Simulation summary

| crystal | symmetry | theory | result |
|---|---|---|---|
| AgPtO3 | R-3 | r²SCAN | real dielectric function ε$_1$(633 nm) 3.7; Im(ε) at 633 nm 2.2 |
| Li$_2$Pt$_2$Zn$_3$Al | P-4m2 | r²SCAN | ΔH$_f$ -0.67 eV per atom |
| La$_2$Ni$_{12}$P$_7$ | P-6 | r²SCAN | width of the hyperbolic region 0.00 eV; mean imaginary part of the interband dielectric function from 800 to 2500 nm 41 |
| C$_{13}$H$_8$ClNO$_4$ | Cc | r²SCAN+rVV10 | energy separation between the two highest valence bands 0.00 eV |